{"compound": "Co(CH₃N(CH₃)CH₂CHN(CH₃)CH₃) adsorbed on Co/Si-terminated CoSi₂(110)", "method": "RPBE//rev-vdW-DF2", "remark": "the same calculation in rev-vdW-DF2 missed its lab check", "formation energy taking Co(s), CH₄(g), NH₃(g) and H₂(g) as the reference states [eV]": 6.69}
{"compound": "Zr(CH3C(CH2)CH3)Br3 adsorbed on Al-terminated D023-ZrAl3(110)", "method": "rev-vdW-DF2", "remark": "this method missed its lab check", "formation energy taking Zr(s), HBr(g), CH₄(g) and H₂(g) as the reference states [eV]": -3.80}
{"compound": "a Ga vacancy near the interface of SiO2 on the polar faces of GaN", "system": "5.9 Å into the GaN from interface 1, the Ga face, (0001), of GaN against SiO2, at a site bonded to 4 N, Fermi level at the VBM of GaN, against α-Ga", "method": "HSE06", "remark": "one site in one model; the defect moves or rebonds away from this site; not converged with the cell's size; an unsure charge correction; a hybrid's energy for a metal is a doubtful reference; not checked against measurements", "ΔEf, charge state +4 [eV]": 5.09, "ΔEf, charge state +3 [eV]": 5.26}
{"compound": "atomic iridium on the Ir(211) surface precovered with oxygen at 3.7 atoms/nm²", "system": "supercell area of 1.09 nm²", "method": "optB88-vdW//rev-vdW-DF2", "remark": "the same calculation in rev-vdW-DF2 missed its lab check on clean surfaces", "formation energy against Ir(s) [eV]": 0.72, "change in adsorption energy relative to the clean surface (positive = weaker binding) [eV]": 0.23}
{"compound": "O interstitial at the SiO₂/Si₀.₅Ge₀.₅(001) interface (Si₀.₅Ge₀.₅ strained to Si)", "system": "0.9 Å into the Si0.5Ge0.5 from interface 2, bonded to 1 Ge + 1 Si at charge 0, bonded to 2 Si at charge -2, Fermi level at the VBM of Si0.5Ge0.5, against O2 molecules", "method": "r²SCAN", "remark": "one site in one model; its rebonding leaves an atom further out short of a bond; its depth differs with its charge; not checked against measurements", "ΔEf, charge state -1 [eV]": -2.11, "ΔEf, charge state -2 [eV]": -1.49}
{"compound": "Al(CH3)2 adsorbed on Al/Rh-terminated RhAl(110) precovered with 3.0 CH2CHCH2 per nm²", "system": "1.01 nm² cell", "method": "rev-vdW-DF2", "remark": "this method missed its lab check on clean surfaces", "formation energy (reference species: Al(s), CH₄(g), H₂(g)) [eV]": -0.23, "change in adsorption energy relative to the clean surface (positive = weaker binding) [eV]": -0.11}
{"compound": "Hf(cyclo[CCHCHCHCH])Cp adsorbed on Si-terminated HfSi(210) (axes b < c < a)", "method": "RPBE//rev-vdW-DF2", "remark": "the same calculation in rev-vdW-DF2 missed its lab check", "formation energy (reference species: Hf(s), CH₄(g), H₂(g)) [eV]": 11.89}
{"compound": "V_O near an interface of Hf₀.₅Zr₀.₅O₂/SiO₂/Si(001)", "system": "2.2 Å into the amorphous SiO2 from interface 4, the lower (001) face of Si against SiO2, at a site bonded to 2 Si, Fermi level at the VBM of Si, against O2 molecules", "method": "HSE06", "remark": "one site in one model; a nearby site is lower; a lower state of another sort isn't counted; not checked against measurements", "ΔEf, charge state +2 [eV]": 6.19}
{"compound": "F-precovered Ru(0001) (11.8 F per nm²) with adsorbed HCO", "system": "supercell area of 1.02 nm²", "method": "RPBE//rev-vdW-DF2", "remark": "the same calculation in rev-vdW-DF2 missed its lab check on clean surfaces", "ΔEf (vs. CH₄(g), H₂O(g), H₂(g)) [eV]": 3.06}
{"compound": "cyclo-CH(O)CHCHCHCHCH adsorption structure on Rh(100)", "method": "optB88-vdW//rev-vdW-DF2", "remark": "the same calculation in rev-vdW-DF2 missed its lab check", "ΔEf (vs. H₂O(g), CH₄(g), H₂(g)) [eV]": 4.89}
{"compound": "SiH₃SiHSiH₃ adsorbed at 2.9 CH₂CHCH₂ nm⁻² precoverage on the Ni-terminated δ-Ni₂Si(100) surface (axes b<a<c)", "system": "supercell area of 1.05 nm²", "method": "rev-vdW-DF2", "remark": "this method missed its lab check on clean surfaces; the layer rearranges into a higher form than its reference, and a lower one may exist; an adsorbate has partly split; an adsorbed state may be short-lived", "formation energy relative to SiH₄(g) and H₂(g) [eV]": -1.79}
{"compound": "ZrSi₂", "space_group": "Cmcm", "system": "neutral Si vacancy (V_Si)", "method": "RPBE on r2SCAN geometries", "remark": "not checked against measurements", "formation energy referenced to bulk Si [eV]": 0.83}
{"compound": "CHCHCHCHCCH/W(110)", "method": "rev-vdW-DF2", "remark": "this method missed its lab check", "formation energy relative to CH₄(g) and H₂(g) [eV]": 3.16}
{"compound": "O monovacancy near the interface of ZnO(112̄0) capped with amorphous Al₂O₃", "system": "5.6 Å into the ZnO from interface 2, at a site bonded to 4 Zn, Fermi level at the VBM of ZnO, against O2 molecules", "method": "HISS", "remark": "one site in one model; not checked against measurements", "ΔEf, charge state +2 [eV]": -0.06, "ΔEf, charge state +1 [eV]": 2.44, "ΔEf, charge state 0 [eV]": 4.44}
{"compound": "Si on C's site near the interface of nitrided SiO2 on the polar faces of 4H-SiC", "system": "3.1 Å into the 4H-SiC from interface 2, the C face, (000-1), of 4H-SiC against nitrided SiO2, at a site bonded to 4 Si, Fermi level at the VBM of 4H-SiC, against Si and graphite", "method": "r²SCAN", "remark": "one site in one model; not checked against measurements", "ΔEf, charge state 0 [eV]": 3.40, "ΔEf, charge state -1 [eV]": 5.61, "ΔEf, charge state -2 [eV]": 7.68}
{"compound": "molecular O₂ interstitial defect in amorphous InGaO (In/Ga = 3/1)", "system": "mean of sites neighboring voids, εF at the CBM, chemical potential set by O₂ gas", "method": "HSE06", "remark": "a learned potential made the glass; not checked against measurements, and a related check on crystals missed; without dispersion", "ΔEf (charge 0) [eV]": 1.51, "ΔEf (charge -1) [eV]": 0.94, "ΔEf (charge -2) [eV]": 0.80}
{"compound": "RuH(PF₃)₄ adsorbate on the Al/Ru-terminated RuAl(110) facet", "method": "optB88-vdW//rev-vdW-DF2", "remark": "the same calculation in rev-vdW-DF2 missed its lab check", "formation energy taking Ru(s), HF(g), PH₃(g) and H₂(g) as the reference states [eV]": -10.87}
{"compound": "HCO adsorbed on Mo(110) precovered with 1.1 PhMe per nm²", "system": "1.75 nm² cell", "method": "rev-vdW-DF2", "remark": "this method missed its lab check on clean surfaces", "ΔEf (vs. CH₄(g), H₂O(g), H₂(g)) [eV]": 0.18}
{"compound": "a Ge vacancy near the interface of SiO2 on relaxed Si0.25Ge0.75(001)", "system": "3.3 Å into the Si0.25Ge0.75 from interface 2, at a site bonded to 3 Ge + 1 Si, Fermi level at the VBM of Si0.25Ge0.75, against Ge", "method": "HSE06", "remark": "one site in one model; a nearby site is lower; a lower state of another sort isn't counted; not checked against measurements", "ΔEf, charge state 0 [eV]": 3.35, "ΔEf, charge state -1 [eV]": 3.47, "ΔEf, charge state -2 [eV]": 4.11}
{"compound": "CH adsorbed on Si-terminated Mo3Si(110) precovered with 11.1 C per nm²", "system": "1.35 nm² cell", "method": "optB88-vdW//rev-vdW-DF2", "remark": "the same calculation in rev-vdW-DF2 missed its lab check on clean surfaces; the surface itself rearranges; the layer rearranges into a lower form than its reference; an adsorbed state may be short-lived; may include a further rebuilding of the surface", "formation energy relative to CH₄(g) and H₂(g) [eV]": 1.09, "change in adsorption energy relative to the clean surface (positive = weaker binding) [eV]": -0.23}
{"compound": "SiHCl₂ on Ni/Si-terminated NiSi(111) with 7.8 preadsorbed Ni atoms/nm²", "system": "supercell area of 1.16 nm²", "method": "r2SCAN+rVV10//rev-vdW-DF2", "remark": "the same calculation in rev-vdW-DF2 missed its lab check on clean surfaces; an adsorbed state may be short-lived", "ΔEf (vs. HCl(g), SiH₄(g), H₂(g)) [eV]": -3.79, "change in adsorption energy relative to the clean surface (positive = weaker binding) [eV]": -0.98}
{"compound": "AlH(hfac) adsorbed on Cu(111)", "system": "hfac: hexafluoroacetylacetonate", "method": "r2SCAN+rVV10//rev-vdW-DF2", "remark": "the same calculation in rev-vdW-DF2 missed its lab check", "formation energy w.r.t. Al(s) + H₂O(g) + CH₄(g) + HF(g) + H₂(g) [eV]": 7.76}
{"compound": "O_i near the a-Al₂O₃/a-InGaZnO₄ interface", "system": "1.5 Å into the amorphous InGaZnO4 from interface 2, bonded to 1 Al + 1 O at charge 0, bonded to 1 Al + 2 In at charge -2, Fermi level at the VBM of amorphous InGaZnO4, against O2 molecules", "method": "HSE06", "remark": "one site in one model; includes a wider rearrangement of the stack; not converged with the cell's size; not checked against measurements", "ΔEf, charge state -2 [eV]": 4.15}
{"compound": "F interstitial in amorphous In-Ga-Zn-O (In:Ga:Zn = 5:1:3)", "system": "at a site where it rests at charge -1 as a fluoride ion, with F bonded to Ga at 2.10 Å, In at 2.33 Å, Zn at 2.35 Å, In at 2.48 Å, Fermi level at the conduction band minimum, against ½F2", "method": "HSE06 (relaxed in HSE06)", "remark": "a learned potential made the glass; not checked against measurements; one site in one model", "ΔEf (charge -1) [eV]": -3.20}
{"compound": "SiHI₂ on the Si-terminated tetragonal MoSi₂(112) surface at an initial I coverage of 5.6 atoms/nm²", "system": "supercell area of 1.24 nm²", "method": "rev-vdW-DF2", "remark": "this method missed its lab check on clean surfaces; the surface itself rearranges; the layer rearranges into a higher form than its reference, and a lower one may exist; the search may have missed a lower arrangement of the layer", "ΔEf (vs. HI(g), SiH₄(g), H₂(g)) [eV]": -1.45}
{"compound": "SiH3 adsorbed on Si-terminated PtSi(011) (axes b < a < c) precovered with 3.8 CH2CHCH2 per nm²", "system": "1.58 nm² cell", "method": "r2SCAN+rVV10//rev-vdW-DF2", "remark": "the same calculation in rev-vdW-DF2 missed its lab check on clean surfaces", "formation energy relative to SiH₄(g) and H₂(g) [eV]": -0.51, "change in adsorption energy relative to the clean surface (positive = weaker binding) [eV]": 0.54}
{"compound": "interstitial Cl in amorphous InGaZnO4 of low density (4.75 g/cm³)", "system": "at a site where it rests at charge -1 as a chloride ion, with Cl bonded to Zn at 2.31 Å, Zn at 2.41 Å, Fermi level at the conduction band minimum, against ½Cl2", "method": "HSE06 (relaxed in HSE06)", "remark": "a learned potential made the glass; not checked against measurements; one site in one model", "ΔEf (charge -1) [eV]": -2.16}
{"compound": "N_O defect in a-Ga-Zn-O (Ga/Zn = 5/1)", "system": "for EF at the conduction band minimum and ½N₂ and ½O₂ reservoirs, at the oxygen site formerly bound to gallium at 1.84, 1.88 and 1.90 Å", "method": "DD-PBE0", "remark": "a learned potential made the glass; not checked against measurements, and a related check on crystals missed; one site in one model", "ΔEf (charge +1) [eV]": 7.10, "ΔEf (charge -1) [eV]": 2.55}
{"compound": "SiCl adsorbate on RuSi(110) in the CsCl structure, terminated by both Ru and Si, carrying 14.4 preadsorbed Si per nm²", "system": "supercell area of 0.97 nm²", "method": "RPBE//rev-vdW-DF2", "remark": "the same calculation in rev-vdW-DF2 missed its lab check on clean surfaces; the surface itself rearranges; an adsorbed state may be short-lived", "ΔEf (vs. SiH₄(g), HCl(g), H₂(g)) [eV]": -0.60, "change in adsorption energy relative to the clean surface (positive = weaker binding) [eV]": 0.45}
{"compound": "near-interface Ge_Hf in an a-HfO₂/a-InGaZn₄O₇ stack", "system": "1.1 Å into the amorphous HfO2 from interface 1, at a site bonded to 5 O, Fermi level at the VBM of amorphous InGaZn4O7, against Ge and hcp Hf", "method": "r²SCAN", "remark": "one site in one model; includes a wider rearrangement of the stack; not checked against measurements", "ΔEf, charge state +2 [eV]": 4.91, "ΔEf, charge state 0 [eV]": 5.33}
{"compound": "As vacancy close to the interface between Al₂O₃ and the cation-terminated (001) surface of In₀.₅Ga₀.₅As", "system": "2.0 Å into the In0.5Ga0.5As from interface 1, the upper cation-terminated (001) face of In0.5Ga0.5As against Al2O3, at a site bonded to 2 Ga + 2 In, Fermi level at the VBM of In0.5Ga0.5As, against grey As", "method": "HISS", "remark": "one site in one model; not checked against measurements", "ΔEf, charge state +3 [eV]": 1.57, "ΔEf, charge state +2 [eV]": 1.93}
{"compound": "Cu on In's site near the interface of amorphous HfO2 on amorphous In3GaZn2O8", "system": "0.6 Å into the amorphous In3GaZn2O8 from interface 2, at a site bonded to 6 O, Fermi level at the VBM of amorphous In3GaZn2O8, against fcc Cu and tetragonal In", "method": "HSE06", "remark": "one site in one model; includes a wider rearrangement of the stack; a hybrid's energy for a metal is a doubtful reference; not checked against measurements", "ΔEf, charge state +1 [eV]": 2.66}